Simulation summary

We ran HSE06 on Li4Pb2S5O (Cm) (on the lattice of Li4Ge2S5O) and found that its calculated smallest direct gap is 1.376 eV and its hole mass (harmonic mean over directions) is 0.816 m_e.
When C4O2S4 (P21/c) (pressurized to 1 GPa) is calculated with rVV10, the calculated smallest direct gap is 2.397 eV.